Crystal & System & Functional & Remark & Charged-state formation energy (q = +1) [eV] \\
\hline
Cl_O defect in melt-quenched amorphous InGaZnO$_{4}$ (quench rate: 3 K/ps) & nearest neighbors of the original O atom: Zn (2.02 Å), In (2.07 Å), Zn (2.10 Å), In (2.12 Å), E$_{F}$ = E$_{C}$, vs. ½Cl$_{2}$ and ½O$_{2}$ & HISS & a learned potential made the glass; not checked against measurements; one site in one model; includes a lasting rearrangement of the glass & 2.08 \\